First-principles data

| Crystal | Symmetry | Case | Method | Remark | Softest optical mode frequency at q = 0 (negative if unstable) [cm⁻¹] |
|---|---|---|---|---|---|
| Y5CoPd4 | P4/mmm | - | PET-OMat-S (machine-learned potential) | - | 35.95 |
| ε-FeSi | P213 | at 8 GPa | LDA | - | 224.0 |
| uranium monoarsenide | P6_3/mmc | - | MACE-MPA-0 (machine-learned potential) | - | 48.27 |
| Cs2FeSe2 | Ibam | - | PET-OMat-S (machine-learned potential) | - | 32.70 |
| HfV2Te4 | C2/m | - | PET-OMat-S (machine-learned potential) | not the ground state | 61.46 |
| Cr2FeGaN | P4/mmm | - | r²SCAN | doubtful | 146.9 |
| La4SbAs2Te | P2/m | - | HSE | - | 69.65 |
| CrCo2 | Cmcm | - | HSE | - | 146.0 |